DFT results

Task: estimate the one-shot HSE06 on r2SCAN+rVV10 orbitals and geometries result for a free-standing (010) film of 6 cation layers cut from polar orthorhombic (Pca21) Hf0.5Zr0.5O2 (polar axis c, Hf and Zr in alternate planes, with 2 × (O replaced by NH) on each face per 27 Å² cell) (remark: not checked against measurements; the bare film is only metastable).
Answer: energy change from the bare film (per O replaced by NH, taking up NH3 and giving off H2O, negative if favorable) 0.823 eV

Task: estimate the HSE06 on r2SCAN+rVV10 geometries result for a free-standing (001) film of 8 cation layers cut from polar orthorhombic (Pca21) ZrO2 (polar axis c, with 1 × (OH⁻ added on the positive face and H⁺ added on the negative face) per 27 Å² cell) (remark: not checked against measurements; rough, as the bare film leaves this phase).
Answer: energy change from the bare film (per pair of charges put on the faces, taking up H2O, negative if favorable) -0.115 eV

Q: What does HSE06 on r2SCAN+rVV10 geometries give for a free-standing (011) film of 8 cation layers cut from polar orthorhombic (Pca21) HfO2 (polar axis c, at -3% biaxial strain, with 1 × (OH⁻ added on the positive face and H⁺ added on the negative face) per 35 Å² cell) (remark: not checked against measurements; the bare film is only metastable; it may have no barrier to the lower form; only metastable)?
A: The energy change from the bare film (per pair of charges put on the faces, taking up H2O, negative if favorable) is -4.215 eV.